Calculated properties

- TiGeSi2N4O2 (P1): HSE06 (remark: doubtful: it includes the strain energy of another functional's geometry) mixing energy relative to GeSiN₂O and TiSiN₂O in the Cm structure 23.12 meV per atom